DFT results

According to r²SCAN, Li<sub>2</sub>Ni<sub>5</sub>O<sub>9</sub> in P1 has an incompressibility of 118 GPa.
According to r2SCAN+rVV10, Y<sub>2</sub>MoRu<sub>3</sub> in P6<sub>3</sub>/mmc has an incompressibility of 173 GPa.
According to r2SCAN+rVV10, Hg<sub>3</sub>ZrTe<sub>2</sub>Cl<sub>6</sub> in P2<sub>1</sub>/c has an incompressibility of 22 GPa.
At the r²SCAN level, InSbSe in Pnma shows an incompressibility of 24 GPa.